| Crystal | System | Functional | Remark | Result |
|---|---|---|---|---|
| fluorinated ZnO(10-10) in the wurtzite structure, 11.9×10¹⁴ F/cm² | reaction Zn(OiPr)* + F* + iPrOH(g) → Zn(OiPr)2* + HF(g) at a top Zn atom (originally bonded to 4 F and 1 O), lateral cell area of 1.34 nm² | r²SCAN+rVV10 | not checked against measurements; the surface is metastable, as it has a lower form | reaction energy of the ligand's uptake 0.00 eV |
| hydrolysis of the B–F bond in [B(OH)F2–F]⁻ by H2O in aqueous solution | 3 further explicit waters, in pure water, dissociative path | LC-ωPBE-D3(BJ)/SMD//B3LYP-D4 | this method missed its lab check; no saddle was found, so a constrained structure stands in for it; in ωB97M-V/SMD it lies below a neighboring minimum, so is no barrier from that side | Gibbs energy of the second transition state relative to the separated reactants (B-O forms and H transfer, 25 °C) 86.7 kJ/mol |